Task: estimate the PET-OMat-S (machine-learned potential) result for Li2TaNbO6 (space group R3) (-1.5% biaxial strain in the (11-20) plane).
Answer: average volume per atom 10.7 Å3/atom

Task: estimate the SevenNet-l3i5 (machine-learned potential) result for Ba$_2$SrTi$_3$O$_9$ (space group Cmmm) (+0.8% strain applied along the [100] axis).
Answer: average volume per atom 12.9 Å3/atom